Computed values

Formula & Space group & Case & Functional & Remark & Result \\
\hline
Li₆WN₄ (lithium nitridotungstate) & No. 137 & - & DFT-r2SCAN & - & vibrational frequency with the highest IR intensity 748 cm-1; integrated molar absorption coefficient of the strongest IR band 2461 km/mol; total IR intensity 7866 km/mol; highest polar LO phonon frequency 897 cm-1 \\
Ca₃GaN₃ & No. 176 & mobile holes (h⁺) & r2SCAN + SOC & The undoped crystal's own electrons and holes change the coefficient by 10 μV/K or more up to 10¹⁸ per cm³ at 900 K, and the second set's often at heavier doping and lower temperature too. Those values hang on the gap, and on giving electrons and holes the same relaxation time. r2SCAN usually makes a gap too narrow. HSE06 gives these bands a gap of 1.86 eV & maximum PF/τ at 300 K 17 ×10¹⁰ W/(m K² s); maximum PF/τ at 600 K 30 ×10¹⁰ W/(m K² s); maximum PF/τ at 900 K 38 ×10¹⁰ W/(m K² s) \\